Computed values

Formula  Symmetry  Functional  Result
ScSI  Pmmn  strained cells' stresses (r2SCAN+rVV10)  longitudinal modulus, as AMSET was given it 51 GPa
Fe3Al2Ge  P-3m1  DFT (r2SCAN)  shear modulus 56 GPa; Young's modulus 144 GPa